At the DFT-r2SCAN level, Zr5AgSn3 (P63/mcm) shows a shear modulus of 58.7 GPa, a Young's modulus of 151 GPa, a Poisson ratio of 0.28, a density of 7.81 g/cm³, a hydrostatic bulk modulus of 115 GPa and a universal anisotropy index of 0.21.

According to DFT-r2SCAN, Cr2(CN2)3 (R-3c) has a shear modulus of 47.8 GPa, a Young's modulus of 125 GPa, a Poisson ratio of 0.31, a density of 3.05 g/cm³, a hydrostatic bulk modulus of 90.2 GPa and a universal anisotropy index of 2.2.

At the DFT-r2SCAN level, Sc5Se4Sn (No. 87) shows a shear modulus of 46.9 GPa, a Young's modulus of 118 GPa, a Poisson ratio of 0.26, a density of 5.11 g/cm³, a hydrostatic bulk modulus of 80.4 GPa and a universal anisotropy index of 1.0.

According to r2SCAN+U, C2CaNiO6 (No. 148) has a shear modulus of 47.4 GPa, a Young's modulus of 124 GPa, a Poisson ratio of 0.31, a density of 3.45 g/cm³, a hydrostatic bulk modulus of 104 GPa and a universal anisotropy index of 1.6.

At the r2SCAN+U level, melilite-type Eu2MnO7Si2 shows a shear modulus of 36.5 GPa, a Young's modulus of 96.7 GPa, a Poisson ratio of 0.32, a density of 5.15 g/cm³, a hydrostatic bulk modulus of 90.9 GPa and a universal anisotropy index of 0.16.

At the DFT-r2SCAN level, Cu2ScZr (No. 6) shows a shear modulus of 38.2 GPa, a Young's modulus of 102 GPa, a Poisson ratio of 0.33, a density of 6.30 g/cm³, a hydrostatic bulk modulus of 98.0 GPa and a universal anisotropy index of 2.6.

At the r2SCAN+rVV10 level, C14H8AgN5 (No. 15) shows a shear modulus of 8.6 GPa, a Young's modulus of 22.8 GPa, a Poisson ratio of 0.33, a density of 1.98 g/cm³, a hydrostatic bulk modulus of 15.1 GPa and a universal anisotropy index of 7.5.

At the DFT-r2SCAN level, SrLa3Au4 (P4/mmm) shows a shear modulus of 21.6 GPa, a Young's modulus of 58.4 GPa, a Poisson ratio of 0.35, a density of 9.94 g/cm³, a hydrostatic bulk modulus of 65.1 GPa and a universal anisotropy index of 0.02.